Computed values

formula & case & method & remark & density of atomic contacts across the interface between film-side Ga and electrode-side Cr [per nm²] & minimum d(Ga–Cr) across the interface (film Ga, electrode Cr) [Å] & interatomic distance averaged over Ga(film)···Cr(electrode) contacts [Å] \\
\hline
a shorted capacitor of wurtzite GaN (0001) between Cr(110) electrodes & 8 cation planes thick, bcc Cr strained to fit the film, single domain, at the interface that the polarization points toward & r2SCAN+rVV10 & not checked against measurements; an interface reacted; the film reconstructed here & 29.7 & 2.54 & 2.79 \\